DFT results

At the TASK level, an O vacancy near the o-HfO2(100)/a-SiO2 interface (5.8 Å from interface 1 on the orthorhombic HfO2 side, site coordinated by 3 Hf) (remark: one site in one model; shallow levels aren't counted) shows a favored charge state at EF = EV of orthorhombic HfO2 of 2 e and a q_stable at EF = E_CBM of orthorhombic HfO2 of -2 e.